Calculated properties

## cubic CuAl₃ [Pm-3m], (111) slab, 6.7 Å film
DFT (r2SCAN) results
surface energy: 0.81 J/m²

## TiTaRu2 [P4/mmm], (110) surface, 4.3 Å film
PET-MAD-S 1.6 (machine-learned potential) results
surface energy: 2.39 J/m²

## hexagonal MoC [P6₃/mmc], (10-10) slab, 7.6 Å film
rVV10 results
remark: doubtful: it includes the strain energy of another functional's geometry
surface energy: 2.44 J/m²

## hexagonal ordered Sn₀.₅Ge₀.₅ [P6₃/mmc], (10-10) slab, 17.8 Å film
PW91 results
remark: doubtful: it includes the strain energy of another functional's geometry
surface energy: 0.35 J/m²

## CdHgBe2S4 [P3m1], (11-20) surface, 3.7 Å film
PBE+D3(BJ) results
remark: doubtful: it includes the strain energy of another functional's geometry
surface energy: 0.42 J/m²

## rhombohedral HfNbCN [R3m], (11-20) slab, 6.3 Å film
DFT (PBEsol) results
surface energy: 3.20 J/m²

## tetragonal ordered Sc₀.₇₅In₀.₂₅N [P4/mmm], (110) slab, 9.0 Å film
DFT (PBEsol) results
surface energy: 1.17 J/m²

## Ge2Sc2SeTe4 [Cm], (010) surface, 8.6 Å film
PET-OMat-S (machine-learned potential) results
surface energy: 0.18 J/m²